Calculated properties

We ran PBEsol on HSE06 geometries on the point defect Ni<sub>Si</sub> in sinoite (disilicon dinitride oxide) (charge 0, spin 2, about C1 symmetry, nucleus: Ni with 1 O at 1.77 Å and 3 N at 1.84 to 1.90 Å, part of the defect and with the most spin) (remark: transition-metal guests' couplings missed their lab check; much of the isotropic part may be the PAW potential's error; the orbital term is left out, and may be large) and found that its isotropic ⁶¹Ni hyperfine interaction is 37.4 MHz.